DFT results

At the rev-vdW-DF2//r2SCAN+rVV10 level, the reaction C2H2(g) → C2H2* (addition to dangling bonds; one C atom bonds to each site) at the two atoms of one dimer (bare Si and bare Si) on otherwise H-passivated Si(001)-2×1 surface (periodic surface cell, 2.36 nm²) (remark: not checked against measurements) shows an adsorption energy prior to reaction, negative for binding of -0.46 eV and an energy change on going from the separated reactants to the product of -2.88 eV.
According to HSE06-D3(BJ)//r2SCAN+rVV10 with a CCSD(T) cluster correction, the etch step (*O)3SiF + CF2(g) → (*O)2SiF-CF2-*O (CF2 inserting into the Si-O back bond) on α-cristobalite SiO$_2$(101) surface with 4.9 single silanols/nm² (supercell cross-section 1.63 nm²) (remark: not checked against measurements) has a pre-reaction adsorption energy (negative = favorable) of -0.40 eV and an E$_{rxn}$ (product minus isolated reactants) of -0.45 eV.
According to rev-vdW-DF2//r2SCAN+rVV10, the reaction SiH4(g) + Cl* → H* + SiH3Cl(g) (exchange with a surface group; the two bonds swap partners) at a surface Ge atom next to Si on Cl-terminated Si(001)-(2×1) (periodic surface cell, 2.36 nm²) (remark: not checked against measurements) has an adsorption energy prior to reaction, negative for binding of -0.13 eV.